[CCSD(T)//ωB97X-D3(BJ)] gaseous SnMeBr2, name: dibromo(methyl)tin (remark: not checked against measurements): vertical IE = 8.41 eV, adiabatic ionization energy = 7.57 eV, VEA = 2.52 eV, adiabatic electron affinity = 3.23 eV, vertical electron detachment energy of the anion = 3.64 eV
[harmonic transition-state theory on r2SCAN+rVV10//rev-vdW-DF2] the reaction AlBrCl* → AlCl* + Br* on Al/Sc-terminated Al3Sc(111) (remark: the same calculation in rev-vdW-DF2 missed its lab check on barriers): decadic logarithm of the forward rate coefficient in s⁻¹ at 200 °C = 11.3, decadic logarithm of the forward rate coefficient in s⁻¹ at 300 °C = 11.5, decadic logarithm of the forward rate coefficient in s⁻¹ at 400 °C = 11.7, log10(k_rev/s⁻¹) at 300 °C, per site at unit coverages = 9.4
[HSE06 on r2SCAN geometries] InGaZnO4 (amorphous), O atom (bonded to 2 Ga and 1 Zn; 3.48 Å from the defect) at an O vacancy holding one H (charge -1; as H on metal; the missing O was bonded to 1 Ga and 2 Zn; nearest metals Ga at 1.8 Å, Zn at 2.1 Å, In at 2.5 Å, Zn at 3.0 Å and Zn at 3.4 Å) (remark: such values missed their lab check; a learned potential made the glass; metals trap two of the electrons, and in HSE06 such forms are almost never as stable as charge +1; includes a lasting rearrangement of the glass): electric quadrupole coupling constant C_Q of the O-17 nucleus = 5.26 MHz
[r²SCAN] (21-31) twin boundary in hcp Ru with Ta solute, A = 0.93 nm² per solute (remark: not checked against measurements; the host has moments that may be an artifact): FS segregation energy with the solute staying at the site exposed by cleavage, substitutional site in bulk Ru as zero (negative = bound) = -0.37 eV
[transition-state theory on r2SCAN+rVV10] NH2/NH-terminated amorphous Si3N4 (4.3 NH2/nm², 4.3 NH/nm²), reaction Mo(CO)6 → Mo(CO)5* + CO at a full inhibitor layer of 2,2,6,6-tetramethyl-3,5-heptanedione (enol) (bound by Hthd + NH2* → C11H19O2* + NH3; 1.7 per nm²), in-plane cell area 1.16 nm², pressure of the gas 10 Pa (remark: not checked against measurements; from a constrained structure, not a true saddle; its edge-sharing tetrahedra may be unusually reactive; one patch of a glass that a learned potential made; the final products' energy is unknown; the slab has a lower form; with estimated vibrations): log10 of the site-normalized net reaction rate in s⁻¹ at 150 °C, with competing channels neglected = -61.9, log10 of the site-normalized net reaction rate in s⁻¹ at 250 °C, with competing channels neglected = -50.2, log10 of the site-normalized net reaction rate in s⁻¹ at 350 °C, with competing channels neglected = -42.1
[optB88-vdW//rev-vdW-DF2] surface reaction CH2NH_ads → CH2_ads + NH_ads on NbSi2(10-12), Si termination (remark: not checked against measurements; the surface itself rearranges): reaction energy relative to isolated adsorbed species, without coadsorbate interactions = -1.15 eV
[PBE0-D3(BJ)/SMD//B3LYP-D4] aqueous cleavage of the Si-O bond of Si(OH)-O at a corner of the prism Si6O9, on the edge between its two triangles, whose other corners bear H (a cluster model of SiO2) by acid hydrolysis with H3O⁺, 1 M etchant, 3 more waters treated explicitly, associative channel (remark: this method missed its lab check; the change with temperature is unreliable; probably too high, as the hydronium must stay beside the bond): log10(k_Eyring/s⁻¹) per bond at 80 °C with 1 mol/L etchant = -3.5, log10(k_Eyring/s⁻¹) per bond at 160 °C with 1 mol/L etchant = -2.1
[GGA-PBEsol] interstitial N in a stack of monoclinic HfO2(010) between W(110) electrodes with 5.6 more O per nm², d = 1.7 Å from the electrode's outermost plane, interface 1, 9.4×10¹³ cm^-2 (remark: one site in one model; the defect moves or rebonds away from this site; not checked against measurements): formation energy at the metal gate Fermi level, chemical potential from N2 molecules = -1.51 eV
[r2SCAN+rVV10] Pt(111) surface, no adsorbates or surface termination groups, reaction MoO2Cl* → MoO2* + Cl* (further dissociation; following MoO2Cl2 → MoO2Cl* + Cl*; the grafted Mo is bonded to three Pt of the surface), 1.07 nm² surface cell (remark: not checked against measurements; its electronic state is in doubt): reaction energy ΔE = 0.54 eV, energy of reaction to the product, lowest-energy site found = 0.46 eV
[HSE] V_O with added H near the a-SiO2/a-InGaZnO4 interface, in the amorphous InGaZnO4, 3.3 Å away from interface 1 (remark: one site in one model; shallow levels aren't counted; the passivant doesn't stay bonded at the defect; includes a wider rearrangement of the stack; its depth differs with its charge): Fermi-level-independent charge state in the band gap of amorphous InGaZnO4 = 3 e
[LDA on r2SCAN geometries] Cu (copper) in Fm-3m, glide on (111) with slip vector 1/6[11-2] (remark: not checked against measurements): unstable stacking fault energy γ_usf with relaxation only normal to the slip plane = 202 mJ/m², generalized stacking fault energy (GSFE) at the end of the slip path, relaxed only normal to the fault plane = 48.6 mJ/m²
[transition-state theory on r2SCAN+rVV10] OH-terminated amorphous HfO2 (6.7 OH nm⁻²), reaction TiCl4 → TiCl3* + Cl*, in-plane cell area 1.19 nm², pressure of the gas 10 Pa (remark: this method missed its lab check on sticking probabilities; a lower path may exist; a proton moves first, over the path's highest saddle; includes a surface proton's move; one patch of a glass that a learned potential made; other bonds change too; the adsorbed molecule has a nearly broken bond; the product can fall back, so it assumes a further step that takes 1 s): log10 of the site-normalized net reaction rate in s⁻¹ at 150 °C, with competing channels neglected = -4.8, log10 of the site-normalized net reaction rate in s⁻¹ at 250 °C, with competing channels neglected = -3.9, log10 of the site-normalized net reaction rate in s⁻¹ at 350 °C, with competing channels neglected = -3.3, log10 of the site-normalized net reaction rate in s⁻¹ at 450 °C, with competing channels neglected = -2.9
[ωB97M-V//ωB97X-D3(BJ)] gaseous SnH3(NCO), name: trihydrido(isocyanato)tin: cation relaxation energy (E_relaxed − E_neutral geometry) = -0.40 eV
[r2SCAN+rVV10//rev-vdW-DF2] CH2CHCHC surface species on an Al3Ti(110) slab with aluminum termination (remark: the same calculation in rev-vdW-DF2 missed its lab check): E_form using CH4 gas and H2 gas as references = 4.90 eV
[r2SCAN+rVV10] 2H-molybdenum(IV) sulfide in P63/mmc, aluminum dopant on a molybdenum site: net atomic charge of Al from Bader analysis, defect charge state -2 = 2.39 e, net atomic charge of Al from Bader analysis, defect charge state -3 = 2.39 e
[B2GP-PLYP-D3(BJ)//ωB97X-D3(BJ)] gaseous WO2Br, name: bromodioxotungsten (remark: not checked against measurements): vertical IE = 9.62 eV, adiabatic ionization energy = 9.10 eV, VEA = 2.31 eV, adiabatic electron affinity = 2.51 eV, vertical electron detachment energy of the anion = 2.59 eV